Calculated properties

* CuBe4O4F [P-3m1], temperature: 300, grain: 20, mass of: F, mass: 59.0: Boltzmann equation in r2SCAN+U, with F's mass set to 59 directionally averaged κ_L (300 K, 20 nm grains, r²SCAN+U phonon BTE, one element's mass modified) 25.34 W/(m·K)
* ZrTi2O6 [P1]: r2SCAN+rVV10 elastic shear modulus 55 GPa, modulus of elasticity 147 GPa
* B4 MgSe: r2SCAN+rVV10 volume 26.1 Å³ per atom
* CuGe2O5 [No. 51]: HSE06 volume 13.8 Å³ per atom